Simulation summary

compound	symmetry	case	lab value	theory	remark	result
Hg3Zn2Se2Te3	No. 8	(010) surface, film 8.7 angstroms in thickness	-	r2SCAN	-	mean nearest-neighbor separation 2.561 Å; slab thickness d between the centres of the outermost atoms 7.361 Å; minimum interatomic distance 2.395 Å
Y3IrPd2Al3	P-62m	(10-10) surface, 12.1 Å film	-	r2SCAN	-	E_surf 1.38 J/m^2
Ca6HfO8	No. 225	-	-	PBEsol	-	atomic volume 14.2 Å³ per atom
InGaAlSb3	No. 38	point defect Zn_{Al}, 1/4 substitution	-	r2SCAN	-	a 16.71 Å; b-axis lattice constant 5.846 Å; lattice parameter c 6.163 Å; average bond length at the dopant site (8 nearest neighbors) 3.041 Å; change in average atomic volume -0.408 %
IrSn2	No. 225	(311) surface, film 3.8 angstroms in thickness	bulk IrSn2 (Fm-3m): band gap 0 eV (a metal, no gap)	HSE06	-	theoretical bandgap energy 0.00 eV
Co3Si	No. 194	point defect As_{Si}, 1/6 substitution	-	WC	-	density of states within about 0.4 eV of the Fermi energy 1.328 states/eV per atom
In5Bi	No. 155	point defect V_{In}^0 (next to 3 Bi and 9 In), 24-atom supercell, In-rich conditions	-	PBEsol	doubtful	defect formation energy 0.42 eV
Cu2CdSiS2Te2	No. 42	(110) surface, film 11.5 angstroms in thickness	-	r2SCAN	-	E_surf 0.40 J/m^2
LaHCl2	No. 160	point defect V_{La}^0, 28-atom supercell, referenced to the pure elements	-	rVV10	-	defect formation energy 8.43 eV
Nb2WAlC2	No. 186	point defect Fe_{Al}, 1/8 substitution	-	PBEsol	-	density of states within about 0.4 eV of the Fermi energy 0.382 states/eV per atom; spin polarisation in the vicinity of the Fermi level -11.26 %; total magnetization of the cell 2.652 Bohr magnetons; largest on-site spin moment 2.675 Bohr magnetons
In2Ga3P3S3	No. 6	point defect S_{i}^0, 33-atom supercell, referenced to the pure elements	-	r2SCAN	-	defect formation energy 0.77 eV
LaYPS	No. 160	-	-	HSE06	doubtful: it includes the strain energy of another functional's geometry	ΔE_f -2.12 eV atom⁻¹
AlBiS2	No. 166	(11-20) surface, film 5.2 angstroms in thickness	-	r2SCAN	-	mean nearest-neighbor separation 2.413 Å; slab thickness d between the centres of the outermost atoms 3.725 Å; minimum interatomic distance 2.248 Å
Ba2CdAsBi	No. 36	point defect Si_{As}, 1/6 substitution	-	r²SCAN+D3(BJ)	-	substitutional energy 2.40 eV
Hf2Mn3Fe	No. 166	point defect Hf_{Fe}^0, 24-atom supercell, referenced to the pure elements	-	r2SCAN	-	defect formation energy 1.38 eV
Pd2AgZn	No. 123	point defect Ga_{Zn}, with 25% gallium	-	r²SCAN+SOC	-	density of states within about 0.4 eV of the Fermi energy 0.251 states/eV per atom
B3InSb3As	No. 25	-	-	LDA	-	density of states within about 0.4 eV of the Fermi energy 0.183 states/eV per atom
YFe6Si6	P6/mmm	(10-11) surface, 11.1 Å film	-	PBEsol	-	magnetization M 0.60 μ_B/atom
SnTi3O7	P21/m	Pb substituting for Sn, 1 in 4	-	HSE06	-	theoretical width of the largest electronic gap close to E_F 2.621 eV; theoretical occupied-unoccupied gap 2.621 eV
Ga3AlP3Sb	R3m	neutral Sb vacancy, 32-atom cell	-	PBEsol	doubtful	total magnetization of the cell 1 Bohr magnetons; largest on-site spin moment 0.116 Bohr magnetons
ferroelectric LiTaO3	No. 161	point defect S_{O}, 1/24 substitution	-	HSE06	-	a 5.196 Å; lattice parameter c 13.96 Å; average bond length at the dopant site (4 nearest neighbors) 2.346 Å; change in average atomic volume 3.692 %
GdAu2In	Fm-3m	-	-	MS-PBEl	-	density of states within about 0.2 eV of the Fermi energy 0.394 states/eV per atom; average band velocity magnitude at E_F 8.843 10⁵ m/s; spin polarisation in the vicinity of the Fermi level -21.26 %; largest on-site spin moment 6.888 Bohr magnetons
SiSe2	No. 14	point defect Bi_{Se} (site 2 of 4), 1/16 substitution	-	PBEsol+SOC	doubtful: the moment doesn't fit the electron count, so bands are partly filled on this k-mesh	total magnetization of the cell 0.874 Bohr magnetons; largest on-site spin moment 0.296 Bohr magnetons; largest single-atom μ_orb (magnitude) 0.016 Bohr magnetons
HgGeF6	R-3	O substituting for F, 1 in 24	-	HSE06	-	theoretical width of the largest electronic gap close to E_F 3.515 eV; theoretical occupied-unoccupied gap 3.515 eV; total magnetization of the cell 1 Bohr magnetons; largest on-site spin moment 0.857 Bohr magnetons